Calculated properties

| Compound | Space group | Case | Functional | Remark | Result | observed |
|---|---|---|---|---|---|---|
| MgZnPbVO6 | R3 | - | r²SCAN | - | ρ_calc 6.444 g/cm³; average nearest-neighbor distance 1.921 Å; cell length a 5.305 Å; c 14.08 Å; average of the 6 shortest interatomic distances from the V site 1.922 Å | - |
| SiO2 | No. 141 | initial structure: anatase | r²SCAN | - | ρ_calc 3.898 g/cm³; average nearest-neighbor distance 1.757 Å; cell length a 3.490 Å; c 8.406 Å; minimum nearest-neighbour distance for Si 1.757 Å | SiO2 (amorphous, fused quartz fiber): density = 2.2 g/cm³ |
| Ba2TiSnO6 | No. 225 | - | r²SCAN | - | ρ_calc 6.655 g/cm³; average nearest-neighbor distance 2.171 Å; cell length a 8.124 Å; average of the 12 shortest interatomic distances from the Ba site 2.873 Å | - |
| Cd3Mg3S2Te4 | No. 156 | - | GGA-PBEsol | - | ρ_calc 4.515 g/cm³; average nearest-neighbor distance 2.637 Å; cell length a 4.407 Å; c 21.53 Å; avg. 1NN shell distance (Mg site) 2.668 Å | - |
| Zr4Cu | C2/m | - | r²SCAN | - | ρ_calc 6.808 g/cm³; average nearest-neighbor distance 2.826 Å; cell length a 11.15 Å; lattice parameter b 3.226 Å; c 7.778 Å; cell angle beta (conventional cell) 131.7 deg | - |
| CdS | No. 152 | - | GGA-PBEsol | - | ρ_calc 5.460 g/cm³; c 9.435 Å; average of the 4 shortest interatomic distances from the S site 2.552 Å | CdS (hexagonal, P63mc): density = 4.83 g/cm³ (293 K) |
| YOF | No. 194 | - | HSE | - | ρ_calc 5.012 g/cm³; average nearest-neighbor distance 2.262 Å; cell length a 3.873 Å; c 12.64 Å; average of the 4 shortest interatomic distances from the O site 2.374 Å | YOF (rhombohedral, R-3m): density = 5.23 g/cm³ (powder, X-ray density, X-ray diffraction) |
| MgCd3Zn2Te6 | Cm | - | HSE | - | ρ_calc 5.288 g/cm³; average nearest-neighbor distance 2.732 Å; cell length a 23.52 Å; lattice parameter b 4.518 Å; c 7.434 Å; cell angle beta (conventional cell) 90.02 deg | - |
| MgCdSe2 | P-4m2 | - | HSE | - | ρ_calc 4.431 g/cm³; average nearest-neighbor distance 2.607 Å; cell length a 4.284 Å; c 12.03 Å; average of the 4 shortest interatomic distances from the Se site 2.618 Å | - |
| ScCu4Cd | F-43m | - | r²SCAN | - | ρ_calc 7.996 g/cm³; average nearest-neighbor distance 2.611 Å; cell length a 6.992 Å; average of the 16 shortest interatomic distances from the Sc site 2.931 Å | - |
| Ba2SrZr2HfO9 | No. 164 | - | HSE | - | ρ_calc 6.651 g/cm³; average nearest-neighbor distance 2.247 Å; cell length a 5.890 Å; c 7.207 Å; average of the 6 shortest interatomic distances from the Hf site 2.071 Å | - |
| InMn4NiSe8 | No. 216 | - | GGA-PBEsol | - | ρ_calc 5.980 g/cm³; average nearest-neighbor distance 2.453 Å; cell length a 10.44 Å; average of the 6 shortest interatomic distances from the Mn site 2.519 Å | - |
| Fr8ZrSnTe8 | No. 38 | - | HSE | - | ρ_calc 5.123 g/cm³; average nearest-neighbor distance 3.294 Å; cell length a 11.17 Å; lattice parameter b 11.20 Å; c 15.62 Å; average of the 4 shortest interatomic distances from the Sn site 2.760 Å | - |
| LaGeTaO6 | No. 102 | - | r²SCAN | - | ρ_calc 7.144 g/cm³; average nearest-neighbor distance 1.976 Å; cell length a 4.861 Å; c 9.609 Å; average of the 6 shortest interatomic distances from the La site 2.379 Å | - |
| K2SrZn2Se3S | No. 2 | - | HSE | - | ρ_calc 3.720 g/cm³; average nearest-neighbor distance 2.675 Å; cell length a 8.037 Å; lattice parameter b 8.323 Å; c 8.381 Å | - |
| Li2MgSiS4 | No. 82 | - | HSE | - | ρ_calc 1.998 g/cm³; average nearest-neighbor distance 2.249 Å; cell length a 5.585 Å; c 10.37 Å; average of the 4 shortest interatomic distances from the Si site 2.128 Å | - |
| CsGeBiI6 | P312 | - | GGA-PBEsol | - | ρ_calc 4.418 g/cm³; average nearest-neighbor distance 3.077 Å; cell length a 7.699 Å; c 8.610 Å; average of the 2 shortest interatomic distances from the I site 3.022 Å | - |
| CaRhS3 | No. 63 | - | r²SCAN | - | ρ_calc 4.336 g/cm³; average nearest-neighbor distance 2.477 Å; cell length a 3.623 Å; lattice parameter b 11.26 Å; c 8.981 Å; average of the 2 shortest interatomic distances from the S site 2.387 Å | - |
| Cs2PdZnBr6 | No. 139 | - | HSE | - | ρ_calc 4.400 g/cm³; average nearest-neighbor distance 2.700 Å; cell length a 7.795 Å; c 11.39 Å; average of the 2 shortest interatomic distances from the Zn site 2.284 Å | - |
| LaAu4Sn | No. 216 | - | r²SCAN | - | ρ_calc 13.40 g/cm³; average nearest-neighbor distance 3.001 Å; cell length a 8.033 Å; average of the 16 shortest interatomic distances from the La site 3.368 Å | - |
| CaLu3Se4 | No. 65 | - | GGA-PBEsol | - | ρ_calc 8.288 g/cm³; average nearest-neighbor distance 2.789 Å; cell length a 7.965 Å; lattice parameter b 11.21 Å; c 3.953 Å; average of the 6 shortest interatomic distances from the Lu site 2.795 Å | - |
| C2CdN2 | No. 136 | - | HSE06+D3 | - | ρ_calc 2.834 g/cm³; average nearest-neighbor distance 1.367 Å; cell length a 7.118 Å; c 3.803 Å; average of the 2 shortest interatomic distances from the Cd site 2.192 Å | C2CdN2 (cubic, Pn-3m): density = 2.23 g/cm³ (298 K) |
| Al5Ga3N6Sb2 | Cm | - | r²SCAN | - | ρ_calc 4.873 g/cm³; average nearest-neighbor distance 2.007 Å; cell length a 11.24 Å; lattice parameter b 6.665 Å; c 8.202 Å; cell angle beta (conventional cell) 131.8 deg | - |
| K2AgMnBr6 | C2/m | spins alternating (001) planes | r²SCAN | - | ρ_calc 4.001 g/cm³; average nearest-neighbor distance 2.694 Å | - |
| Fe7V6 | No. 166 | - | GGA-PBEsol | doubtful | ρ_calc 7.766 g/cm³; average nearest-neighbor distance 2.352 Å; cell length a 4.586 Å; c 24.53 Å; avg. 1NN shell distance (V site) 2.692 Å | - |
| NbAg5 | No. 123 | - | r²SCAN | - | ρ_calc 10.12 g/cm³; average nearest-neighbor distance 2.837 Å; cell length a 2.837 Å; c 12.88 Å; average of the 12 shortest interatomic distances from the Nb site 2.930 Å | - |
| Li3VSSe3 | No. 160 | - | GGA-PBEsol | - | ρ_calc 2.562 g/cm³; average nearest-neighbor distance 2.295 Å; cell length a 8.429 Å; c 10.77 Å; average of the 4 shortest interatomic distances from the V site 2.244 Å | - |
| perovskite-type Mn4C | - | uniaxial [001] strain of +2.4% | GGA-PBEsol | doubtful | ρ_calc 7.335 g/cm³; average nearest-neighbor distance 2.019 Å; minimum distance from C to its nearest neighbors 1.855 Å; maximum first-shell C–neighbour separation r_max 1.905 Å; mean strain normal to the load axis -0.264 % | - |
| AgBSi4N4 | No. 215 | - | GGA-PBEsol | - | ρ_calc 1.711 g/cm³; average nearest-neighbor distance 1.666 Å; cell length a 6.532 Å; avg. 1NN shell distance (Si site) 1.572 Å | - |
| Ti3VRu4 | No. 123 | - | GGA-PBEsol | - | ρ_calc 8.948 g/cm³; average nearest-neighbor distance 2.616 Å; cell length a 3.027 Å; c 12.13 Å; avg. 1NN shell distance (Ru site) 2.731 Å | - |
| GeO2 | No. 62 | - | r²SCAN | - | ρ_calc 5.721 g/cm³; average nearest-neighbor distance 1.879 Å; cell length a 9.204 Å; lattice parameter b 2.874 Å; c 4.592 Å; average of the 7 shortest interatomic distances from the Ge site 2.040 Å | GeO2 (α): density = 6.239 g/cm³ |
| Sc2CoAgAl4 | Amm2 | - | r²SCAN | - | ρ_calc 4.483 g/cm³; average nearest-neighbor distance 2.524 Å; cell length a 6.784 Å; lattice parameter b 4.111 Å; c 9.686 Å; average of the 9 shortest interatomic distances from the Co site 2.610 Å | - |